ωB97M-V//ωB97X-D3(BJ) gives the gas-phase dissociative electron attachment e⁻ + TMDSO → CH3SiH(O)CH3⁻ + SiHMe2 (parent molecule: 1,1,3,3-tetramethyldisiloxane) (remark: not checked against measurements) a thermochemical reaction threshold ΔE(0 K) of 2.80 eV.
RPBE gives S at the Σ5 (210)[001] symmetric tilt grain boundary of Cu (fcc) (solute coverage of 1.17 nm⁻²) (remark: the same calculation in r2SCAN missed its lab check) an energy change on moving the solute from its most stable bulk Cu site to the most stable segregation site (negative if bound) of -0.97 eV.
r²SCAN+rVV10 gives a parallel bilayer of WS2 with its upper layer shifted 1/6 of the cell's long diagonal from AbA AbA stacking (at +4% biaxial strain, sites lettered from the bottom, anions in capitals, AbA BcB is at 1/3) (remark: not checked against measurements) a total energy relative to the AbA BcB configuration of 48.04 meV per unit cell, an interlayer spacing d (between the facing atomic planes) of 3.460 angstrom and an electrostatic potential jump from the vacuum below to the vacuum above of -10.3 mV.
rev-vdW-DF2 with HSE06 band edges gives Na_Zr in zirconium dioxide [P4₂/nmc, #137] (atoms exchanged with reservoirs of the pure elements) (remark: not checked against measurements) an E_form (EF at midgap) of 6.54 eV and a ground-state defect charge for EF − EV = Eg/2 of -3 e.
HSE06 hybrid DFT predicts that Zr_Si in alpha-quartz silica [P3₂21, #154] (charge -1, spin 1/2, about C2 symmetry, nucleus: Si with 4 O at 1.60 to 1.62 Å, 4.96 Å from the atom with the most spin, mean of 2 alike) (remark: a lower, rearranged state exists; the isotropic part lacks core polarization) has a ²⁹Si isotropic hyperfine coupling constant of -4.99 MHz and a ²⁹Si dipolar hyperfine coupling T (A∥ = a_iso + 2T) of -0.22 MHz.
ωB97M-V//ωB97X-D3(BJ) gives the gas-phase reaction CHBr₃⁻ → CBr₃⁻ + H (remark: not checked against measurements) a D(0 K) of 2.74 eV.
HSE06-D3(BJ)//r²SCAN+rVV10 predicts that the reaction Cu* + Cl* + HCOOH(g) → Cu(HCOO)* + HCl(g) at a top Cu atom (originally bonded to 4 Cl) on CuCl₂(001) (simulation cell with a 1.67 nm² cross-section parallel to the surface) (remark: not checked against measurements; a lower magnetic state may exist) has a ΔE_uptake of the ligand of 0.74 eV.
scalar-relativistic CCSD(T) predicts that an isolated neutral P–Ca atom pair (lowest state found, referenced to the free atoms) (remark: not checked against measurements) has an interatomic potential at 1.6 Å of 7.685 eV, an interatomic potential at 1.8 Å of 3.288 eV, an interatomic potential at 2 Å of 1.058 eV and an interatomic potential at 2.2 Å of -0.158 eV.
ωB97M-V//ωB97X-D3(BJ) gives the gas-phase dissociation CF3C≡CH⁺ → CF3⁺ + C2H (parent molecule: 3,3,3-trifluoropropyne) (remark: not checked against measurements) a D(0 K) of 2.79 eV.
PBE0-D3(BJ)//ωB97X-D3(BJ) gives the gas-phase electron-impact dissociative ionization e + WHCl₅ → WHCl₄⁺ + Cl + 2e (remark: not checked against measurements) a thermochemical reaction threshold ΔE(0 K) of 10.37 eV.
ωB97M-V//r²SCAN+rVV10 gives the etch reaction 1/2 In2O3(s) + 3 Hhfac(g) → In(hfac)3(g) + 1.5 H2O(g) of periodic bulk crystal of In₂O₃ [Ia-3] (remark: only r2SCAN+rVV10 has a lab check's verdict) an overall energy of reaction per atom etched of -0.27 eV.
DD-PBE0 gives interstitial H in amorphous In-Zn oxide (In:Zn = 1:1) (mean over samples) (remark: a learned potential made the glass; the activation energy is too high, to judge by measurements) a long-range diffusion barrier relative to the most stable site, q = +1 of 1.26 eV.